Computed values

Compound, Symmetry, Functional, Result
CrNi₄, I4/m, the RPA on formation and cohesion (on r2SCAN's orbitals), cohesive energy by the RPA 4.10 eV per atom; formation energy by the RPA 0.03 eV per atom
Nb₂InC MAX phase, -, the RPA on formation and cohesion (on r2SCAN's orbitals), cohesive energy by the RPA 6.40 eV per atom
ZrSeS, P3m1, the RPA on formation and cohesion (on r2SCAN's orbitals), cohesive energy by the RPA 5.30 eV per atom
Ba2OTe, P4/nmm, the RPA on formation and cohesion (on r2SCAN's orbitals), cohesive energy by the RPA 4.55 eV per atom; formation energy by the RPA -2.49 eV per atom
CoNiSi₄, R3̄m, the RPA on formation and cohesion (on r2SCAN's orbitals), cohesive energy by the RPA 4.72 eV per atom